Q: What does ωB97M-V//r²SCAN+rVV10 give for the reaction SiH3Cl → SiH3* + Cl* (opening one of the surface's Si-Si bonds) on Si(100) (2×1) reconstructed surface with every dimer atom capped by one Cl (1.18 nm² cell) (remark: r2SCAN+rVV10 missed its lab check on barriers)?
A: The ETS − EIS, with the adsorbed state as initial state (IS) is 2.95 eV and the energy of the transition state with respect to the separated reactants is 2.72 eV.

Q: What does rev-vdW-DF2//r²SCAN+rVV10 give for the reaction O-MoCl4* + H2O → O-MoCl3(OH)* + HCl (co-reactant's ligand exchange; following O-H* + MoCl5 → O-MoCl4* + HCl; the grafted Mo is bonded to one O of the surface) on OH-terminated α-cristobalite SiO₂(101), 4.9 single SiOH/nm² (1.63 nm² cell) (remark: r2SCAN+rVV10 missed its lab check on barriers; a lower path may exist)?
A: The surface reaction barrier from the adsorbed reactant, E_act is 0.93 eV, the ETS − E(separated reactants) is -0.05 eV, the reverse reaction barrier relative to the adsorbed product state is 0.21 eV and the Ea,overall incl. desorption (largest energy increase from any state to a later one) is 1.18 eV.

Q: What does r²SCAN+rVV10 give for the etch step (*Ge)(*GeH)(*Si)SiH + H2O(g) + H2O(g) → (*Ge)(*GeH)(*Si)Si(OH) + H2(g) + H2O(g) (H2O replacing H, with a second H2O as the proton's relay) on Si₀.₅Ge₀.₅(100)-(2×1) with one H per dimer atom (at a site where one Si atom starts bonded to H at 1.49, Si at 2.36, Ge at 2.40, Ge at 2.45 Å, 1.22 nm² cell) (remark: this method missed its lab check on barriers; one random arrangement of the alloy)?
A: The forward activation barrier starting from the adsorbed reactant is 1.10 eV, the ETS − E_separated reactants is 0.43 eV, the activation energy of the reverse reaction, measured from the adsorbed products is 1.52 eV and the Ea,overall (largest rise from any state to a later one, incl. desorption) is 1.10 eV.

Task: estimate the optB88-vdW//r²SCAN+rVV10 result for the reaction N-H* + SiH4 → N-SiH3* + H2 on amorphous Si3N4 with 4.3 NH2 and 4.3 NH per nm² (1.16 nm² cell) (remark: r2SCAN+rVV10 missed its lab check on barriers; its edge-sharing tetrahedra may be unusually reactive; one patch of a glass that a learned potential made; the saddle may be that of another motion; the slab has a lower form).
Answer: ETS − EIS, with the adsorbed state as initial state (IS) 1.51 eV and energy of the transition state with respect to the separated reactants 1.07 eV

Task: estimate the r²SCAN+rVV10 result for the reaction O-H* + SiMe3(NMe2) → O-SiMe3* + HNMe2 (SiMe3(NMe2) = (dimethylamino)trimethylsilane) on a-Al₂O₃ (7.2 OH/nm²) (1.11 nm² cell) (remark: this method missed its lab check on barriers; a higher saddle may lie on the way; one patch of a glass that a learned potential made; the saddle may be that of another motion; the slab has a lower form).
Answer: ETS − EIS, with the adsorbed state as initial state (IS) 0.79 eV and energy of the transition state with respect to the separated reactants -0.39 eV